Computed values

LAK run on Sc2PbSnO6 in #146, (0001)-plane biaxial strain: +2% finished: calculated minimum direct band gap = 2.910 eV
hybrid DFT (HSE06) run on CsYIn2Br6 in R3 (remark: doubtful: two programs disagree under PBEsol) finished: calculated minimum direct band gap = 4.083 eV
hybrid DFT (HSE06) run on InGaPAs in Pmc21 finished: calculated minimum direct band gap = 1.355 eV
hybrid DFT (HSE06) run on In2GaP3 in #119, pressure: 2 GPa finished: calculated minimum direct band gap = 1.788 eV